Computed values

At the rev-vdW-DF2 level, the NH2N/Rh(111) adsorption system shows a net Bader charge of the adsorbate of -0.32 e, a ΔΦ (after minus before adsorption) at one adsorbate per 1.01 nm² of -0.73 eV and a maximum harmonic vibrational wavenumber of the adsorbate of 3448 1/cm.